At the HSE06 level, Ge→Si substitution at the TiGe2(010)/Ge(001) junction interface (1.24 × 10¹⁴ atoms per square centimeter) (remark: the contact is strongly strained; an idealized interface; the same calculation in r2SCAN failed its lab check) shows a dopant segregation energy (interface minus Ge bulk) of -0.10 eV, an impurity segregation energy (interface minus bulk TiGe2) of -0.04 eV and a partitioning energy (bulk TiGe2 minus bulk Ge) of -0.06 eV. At the r2SCAN level, Si→C substitution at the Ti5Si3(0001)/Si(111) junction interface (1.95 × 10¹⁴ atoms per square centimeter) (remark: another sort of site lies lower; the contact is strongly strained; the reference site may not be converged; a lone dopant may differ; an idealized interface; this method failed its lab check) shows a dopant segregation energy (interface minus Si bulk) of -2.72 eV, an impurity segregation energy (interface minus bulk Ti5Si3) of -3.45 eV and a partitioning energy (bulk Ti5Si3 minus bulk Si) of 0.73 eV.